DFT results

## orthorhombic LiAg3O2 [Ibam]
r²SCAN results
density: 7.18 g/cm3
formation energy ΔEcp relative to the most competing phases: -26 meV atom⁻¹
E_coh: 3.31 eV/atom
measured: density = 7.04 g/cm³

## NbNi4Rh [Cm]
r²SCAN results
density: 9.76 g/cm3
formation energy ΔEcp relative to the most competing phases: 79 meV atom⁻¹
E_coh: 5.27 eV/atom
density of states at the Fermi level: 0.91 per eV per atom